freestanding ZrO$_{2}$ membrane with (101) faces and 8 cation layers, derived from the polar oIII polymorph (Pca2_1), c as the polar axis, uptake of 5 H$_{2}$O per surface in a 37 Å² cell | r2SCAN+rVV10 (remark: not checked against measurements; it may have no barrier to the lower form; only metastable) | mean Bader charge of H2O bound to no cations (at the polarization's positive face) -0.01 e | mean Bader charge of H2O bound to 1 cation (at the polarization's positive face) -0.02 e